Computed values

* monoclinic Hf(CN₂)₂ (#15), gap: HSE06, wavelength: 589, thickness: 500: an independent-particle absorption spectrum (r2SCAN+rVV10, shifted to HSE06's gap) computed height of the onset of absorption above the band gap 0.41 eV, refractive index at 589 nm 2.14, birefringence at 589 nm 0.922
* tetragonal SeO₂ (#135), gap: HSE06, wavelength: 589, thickness: 500: an independent-particle absorption spectrum (r2SCAN+rVV10, shifted to HSE06's gap) computed height of the onset of absorption above the band gap 0.28 eV, refractive index at 589 nm 2.03, birefringence at 589 nm 0.104; vs measured: refractive index 1.76 (at 589 nm), size of the birefringence 0.03 (at 589 nm)
* rhombohedral K₂ICl₃ (#166), gap: HSE06, wavelength: 589, thickness: 500: an independent-particle absorption spectrum (PBE, shifted to HSE06's gap) computed height of the onset of absorption above the band gap 1.40 eV, spread of the onset of absorption between polarisations 0.06 eV, absorption coefficient at 589 nm 0.00 per μm, limiting solar efficiency of a film 500 nm thick 0.2 %, Abbe number 20.3
* Cs3PO4 (Imm2), gap: HSE06, wavelength: 589, thickness: 500: an independent-particle absorption spectrum (r2SCAN, shifted to HSE06's gap) computed height of the onset of absorption above the band gap 0.88 eV, spread of the onset of absorption between polarisations 0.22 eV, absorption coefficient at 589 nm 0.00 per μm, limiting solar efficiency of a film 500 nm thick 0.0 %, refractive index at 589 nm 1.67, birefringence at 589 nm 0.016
* tetragonal LiBaP (#129), gap: G0W0, wavelength: 589, thickness: 100: an independent-particle absorption spectrum (r2SCAN+rVV10, shifted to G0W0's gap) computed height of the onset of absorption above the band gap 0.00 eV, refractive index at 589 nm 3.00, birefringence at 589 nm 0.024
* Tl2BiF5 (Amm2), gap: HSE06, wavelength: 589, thickness: 500: an independent-particle absorption spectrum (r2SCAN+rVV10, shifted to HSE06's gap) computed height of the onset of absorption above the band gap 0.31 eV, spread of the onset of absorption between polarisations 1.06 eV, absorption coefficient at 589 nm 0.00 per μm, limiting solar efficiency of a film 500 nm thick 0.0 %, refractive index at 589 nm 1.97, birefringence at 589 nm 0.181
* orthorhombic CsRbS (#62), gap: HSE06, wavelength: 589, thickness: 500: an independent-particle absorption spectrum (r2SCAN+rVV10, shifted to HSE06's gap) computed height of the onset of absorption above the band gap 0.30 eV, spread of the onset of absorption between polarisations 0.13 eV, absorption coefficient at 589 nm 0.00 per μm, limiting solar efficiency of a film 500 nm thick 0.8 %, refractive index at 589 nm 1.99, birefringence at 589 nm 0.028
* orthorhombic Ba₅H₂O₂I₄ (#63), gap: G0W0, wavelength: 355, thickness: 500: an independent-particle absorption spectrum (r2SCAN+rVV10, shifted to G0W0's gap) computed height of the onset of absorption above the band gap 0.05 eV, refractive index at 355 nm 2.04, birefringence at 355 nm 0.018